First-principles data

- Sr3AlAs3 (Cmce), inner-shell 2p electrons of Al atoms, reference: aluminium, in space group 225: r²SCAN electron binding energy with the valence band edge Ev taken as zero 72.74 eV, core-level shift (CLS) 0.04 eV, initial-state contribution to the core-level shift -0.61 eV, relaxation contribution to the binding energy shift 0.64 eV
- CuAuS4 (P2/c), electrons as charge carriers: r2SCAN + spin-orbit coupling (remark: The undoped crystal's own electrons and holes change the coefficient by 10 μV/K or more up to 10¹⁸ per cm³ at 300 K, up to 10¹⁹ at 600 K and up to 10²⁰ at 900 K, and the second set's often at heavier doping and lower temperature too. Those values hang on the gap, and on giving electrons and holes the same relaxation time. r2SCAN usually makes a gap too narrow. HSE06 gives these bands a gap of 0.71 eV) Seebeck coefficient S at T = 300 K and doping concentration 1e+18 cm⁻³ -365 uV/K, Seebeck coefficient S at T = 300 K and doping concentration 1e+19 cm⁻³ -282 uV/K, Seebeck coefficient S at T = 300 K and doping concentration 1e+20 cm⁻³ -167 uV/K, Seebeck coefficient S at T = 300 K and doping concentration 1e+21 cm⁻³ -54 uV/K
- Sr3ZnCoO6 (C2/c), at 600 K: r2SCAN+U size of cubic forces relative to harmonic forces in per cent for classical thermal motion 20, percent 4-phonon contribution to τ⁻¹ of heat-carrying phonons 13, coherences' conductivity κC as a percentage of total lattice thermal conductivity 31
- SrAg6O4 (Pnna), at 300 K: r²SCAN median mean free path (MFP) of heat-conducting phonons 6.0 nm, median phonon group velocity (heat-carrying modes) 1.2 km s⁻¹, thermal-conductivity-weighted median phonon lifetime 5.0 ps